When a Zn atom (neighbours O at 1.92, 1.97 and 2.00 Å; H at 1.65 Å; nearest metal Zn at 2.78 Å; 1.65 Å from the defect) at an O vacancy holding two H (charge 0; as two H on metals; the missing O was bonded to 1 Ga and 2 Zn; nearest metals Ga at 1.8 Å, Zn at 2.0 Å, Zn at 2.8 Å, In at 2.9 Å and Ga at 3.7 Å) in InGaZnO4 (amorphous, low density, 4.75 g/cm³) is calculated with HSE06 on r2SCAN geometries (remark: such values missed their lab check; a learned potential made the glass), the quadrupole coupling C_Q of ⁶⁷Zn is 21.1 MHz and the field-gradient asymmetry η is 0.66.